Simulation summary

Formula  Symmetry  Method  Shear modulus [GPa]  Young's modulus [GPa]
Co2FeSbO6  R3  r2SCAN+U  70  185